DFT results

- La5Zn2Ge (I4/mcm): r²SCAN absolute value of the nuclear quadrupole coupling constant of germanium 21.5 MHz, highest zero-field quadrupole resonance frequency of the Ge nuclei 3.59 MHz
- SrPdIn2Sn (I4mm): r²SCAN absolute value of the nuclear quadrupole coupling constant of palladium 56.5 MHz, highest zero-field quadrupole resonance frequency of the Pd nuclei 16.9 MHz, EFG tensor eigenvalue Vzz for In 8.85 ×10²¹ V/m², In quadrupolar asymmetry parameter ηQ 0.05, absolute value of the nuclear quadrupole coupling constant of indium 165 MHz, highest zero-field quadrupole resonance frequency of the In nuclei 27.5 MHz